DFT results

r²SCAN run on Co3Ni2Ir (Amm2) finished: E_f = -0.01 eV atom⁻¹
r²SCAN run on Mg8Rh3IrCu12 (R-3m) finished: compression modulus = 122 GPa